DFT results

- MgCd3O4 (P-43m): GAM lowest optical phonon at the zone centre (negative if imaginary) 90.51 cm⁻¹